According to PBEsol on r2SCAN geometries, Rh solute in Ta2N (P-31m) (chemical potentials bounded by the elemental phases or spontaneous vacancy formation, competing compounds not considered) (remark: the same calculation in r2SCAN missed its lab check) has an activation energy for Ta-vacancy-mediated diffusion at equilibrium under Ta-rich conditions, referenced to the most stable site of 5.67 eV and an activation energy for Ta-vacancy-mediated diffusion at equilibrium under N-rich conditions, referenced to the most stable site of 4.08 eV. At the r2SCAN meta-GGA level, Zr solute in TaSi2 (P6222) (chemical potentials bounded by the elemental phases or spontaneous vacancy formation, competing compounds not considered) (remark: this method missed its lab check; this route is in doubt) shows an activation energy for Ta-vacancy-mediated diffusion at equilibrium under Ta-rich conditions, referenced to the most stable site of 9.06 eV and an activation energy for Ta-vacancy-mediated diffusion at equilibrium under Si-rich conditions, referenced to the most stable site of 7.68 eV.